CH3CH(CH3)NC(CH)NCH(CH3)CH3 adsorbed on CoSi2(110) exposing both Co and Si atoms; RPBE//rev-vdW-DF2 (remark: the same calculation in rev-vdW-DF2 missed its lab check); E_form (ref. CH4(g), NH3(g), H2(g)) 9.61 eV
COOH adsorbed on Rh(211) precovered with 1.7 acac per nm², 1.78 nm² cell, acac: acetylacetonate; r2SCAN+rVV10//rev-vdW-DF2 (remark: the same calculation in rev-vdW-DF2 missed its lab check on clean surfaces; the slab's lower magnetic state isn't used); E_form (ref. H2O(g), CH4(g), H2(g)) 0.74 eV
Al(dmap)(CH3) adsorbed on Al/Ni-terminated NiAl(110) precovered with 3.2 Al(CH3) per nm², 0.94 nm² cell, dmap: 1-dimethylamino-2-propoxide; optB88-vdW//rev-vdW-DF2 (remark: the same calculation in rev-vdW-DF2 missed its lab check on clean surfaces); E_f [Al(s)/CH4(g)/H2O(g)/NH3(g)/H2(g) references] 1.55 eV; weakening of adsorption relative to the clean surface (positive if weaker) 0.00 eV
interstitial O near the interface of HfO2/SiO2 on Si0.75Ge0.25(001) strained to Si, 0.9 Å into the amorphous SiO2 from interface 1, the upper (001) face of Si0.75Ge0.25 against SiO2, bonded to 2 Si at charge 0, bonded to 2 Si at charge -2, Fermi level at the VBM of Si0.75Ge0.25, against O2 molecules; HISS (remark: one site in one model; its rebonding leaves an atom further out short of a bond; the defect moves or rebonds away from this site; not converged with the cell's size; not checked against measurements); formation energy for a defect charge of -1 -0.54 eV
C* on Cl-precovered, Si-terminated tetragonal WSi2(112) (4.8 Cl/nm²), supercell area of 1.24 nm²; RPBE//rev-vdW-DF2 (remark: the same calculation in rev-vdW-DF2 missed its lab check on clean surfaces); E_form using CH4 gas and H2 gas as references 2.73 eV
O2 as a molecular interstitial in an amorphous oxide with cation composition In:Zn = 1:1, at a site beside a void where it rests at charge 0 as a triplet O2 molecule, with O bonded to Zn at 2.30 Å, In at 2.46 Å, and O bonded to Zn at 2.47 Å, Fermi level at the conduction band minimum, against O2 gas; DD-PBE0 (remark: a learned potential made the glass; not checked against measurements, and a related check on crystals missed; without dispersion; one site in one model); energy of formation for charge state -1 1.05 eV
Zr(CH3NCH2)(N(CH3)2) adsorbed on Al-terminated D023-ZrAl3(110); r2SCAN+rVV10//rev-vdW-DF2 (remark: the same calculation in rev-vdW-DF2 missed its lab check); formation energy relative to Zr(s), CH4(g), NH3(g) and H2(g) 1.67 eV
a C vacancy near the interface of SiO2 on 4H-SiC(1-100), 2.0 Å into the 4H-SiC from interface 1, at a site bonded to 4 Si, Fermi level at the VBM of 4H-SiC, against graphite; DFT (r2SCAN) (remark: one site in one model; the defect moves or rebonds away from this site; not checked against measurements); formation energy for a defect charge of +1 3.06 eV
O2 as a molecular interstitial in an amorphous oxide with cation composition In:Zn = 1:5, at a site beside a void where it rests at charge 0 as a triplet O2 molecule, O–Zn bonds of 2.26 Å and 2.24 Å, Fermi level at the conduction band minimum, against O2 gas; DFT (r2SCAN) (remark: a learned potential made the glass; not checked against measurements, and a related check on crystals missed; without dispersion; one site in one model); energy of formation for charge state -1 0.10 eV
CH3CH2O adsorbed on Ir(111) precovered with 2.5 Me-amd per nm², 1.61 nm² cell, Me-amd: N,N'-dimethylacetamidinate; r2SCAN+rVV10//rev-vdW-DF2 (remark: the same calculation in rev-vdW-DF2 missed its lab check on clean surfaces); E_form (ref. CH4(g), H2O(g), H2(g)) 1.61 eV
Si vacancy near the SiO2 interface with fully relaxed (001)-oriented Si0.25Ge0.75, 1.0 Å into the Si0.25Ge0.75 from interface 1, at a site bonded to 1 Ge + 1 O + 2 Si, Fermi level at the VBM of Si0.25Ge0.75, against Si; HISS (remark: one site in one model; the defect moves or rebonds away from this site; its rebonding leaves an atom further out short of a bond; not converged with the cell's size; not checked against measurements); formation energy for a defect charge of -3 6.56 eV
IrF adsorbed on Si-terminated IrSi(011) (axes b < a < c) with 5.1 F per nm² adsorbed beforehand, supercell area of 1.57 nm²; r2SCAN+rVV10//rev-vdW-DF2 (remark: the same calculation in rev-vdW-DF2 missed its lab check on clean surfaces; the surface itself rearranges); formation energy relative to Ir(s), HF(g) and H2(g) 1.06 eV; weakening of adsorption relative to the clean surface (positive if weaker) 0.38 eV